Simulation summary

[HSE06 with spin-orbit coupling] cubic CsTlSn2O3 (#198): calculated VBM–CBM gap = 2.47 eV
[r2SCAN meta-GGA] orthorhombic ThSiC2 (#19): calculated VBM–CBM gap = 0.82 eV
[HSE06 hybrid DFT] orthorhombic CsC5 (#65): calculated VBM–CBM gap = 0.00 eV
[GW (G0W0@r²SCAN)] monoclinic Cd3ZnP8 (#4), start: r²SCAN: calculated VBM–CBM gap = 2.13 eV
[r2SCAN meta-GGA] triclinic Na14Cd3Sb4O20 (#2): calculated VBM–CBM gap = 2.25 eV
[HSE06 hybrid DFT] CoBe4Al (F-43m): calculated VBM–CBM gap = 0.64 eV
[r2SCAN meta-GGA] tetragonal Ba2Sr4Al3Sb3O18 (#139): calculated VBM–CBM gap = 2.81 eV
[r²SCANh] trigonal RbMgAlH6 (#156): calculated VBM–CBM gap = 3.87 eV
[HSE06 hybrid DFT] tetragonal GdPaO4 (#123): calculated VBM–CBM gap = 3.88 eV
[HSE06 hybrid DFT] cubic In7Cl9 (#205): calculated VBM–CBM gap = 2.71 eV
[GW (G0W0@r²SCAN)] rhombohedral KLa12Sn2VO24 (#146), start: r²SCAN: calculated VBM–CBM gap = 2.42 eV
[r²SCAN+rVV10] tetragonal NaCuIn2S4 (#121): calculated VBM–CBM gap = 0.78 eV
[r²SCAN+D4] BiScHfGeSe6 (Pmn21): calculated VBM–CBM gap = 1.19 eV
[HSE06 hybrid DFT] hexagonal Zr2CuN (#194): calculated VBM–CBM gap = 0.00 eV
[HSE06 hybrid DFT] K2Pt3S4 (Fmmm): calculated VBM–CBM gap = 2.24 eV
[r2SCAN meta-GGA] orthorhombic CsTa2WTeSe3S2 (#38): calculated VBM–CBM gap = 0.00 eV